With PBE, we obtain for orthorhombic PbGeO2 [Cmc21] (remark: doubtful) a direction-averaged hole mass mh (harmonic mean) of 2.101 m_0.

With MACE-MPA-0 (machine-learned potential), we obtain for rhombohedral Sc2AlGaO6 [R3] a ΔHf of -3.1 eV/atom.

With SevenNet-0 (machine-learned potential), we obtain for monoclinic Ga8P3As2Sb3 [Pm] (ε_biax = +2.4% in the (100) plane) a strain-induced change in total energy of 7.740 meV/atom and a mean in-plane stress (negative in compression) of 2.055 GPa.

Calculations on hexagonal LiMg [P-6m2] (ε_biax = +1.5% in the (10-10) plane, all other strains zero) with MEAM (force field) yield a lowest optical-branch frequency at the BZ center (negative for an imaginary mode) of 87.97 cm^-1.